Computed values

| formula | space group | theory | result |
|---|---|---|---|
| Cu3NpCl8 | P-1 | r2SCAN+rVV10 | states at Fermi level with spin-orbit coupling 0.48 per eV per atom |
| Sn<sub>2</sub>Ni<sub>2</sub>Nd | I4/mmm | r²SCAN | states at Fermi level with spin-orbit coupling 0.67 per eV per atom |
| AuNb<sub>4</sub>Ta<sub>4</sub> | I4/mmm | r²SCAN | states at Fermi level with spin-orbit coupling 0.78 per eV per atom |
| PtIr<sub>4</sub>Nb<sub>5</sub> | P4/mmm | r²SCAN | states at Fermi level with spin-orbit coupling 0.77 per eV per atom; cohesive energy with spin-orbit coupling 6.86 eV/atom |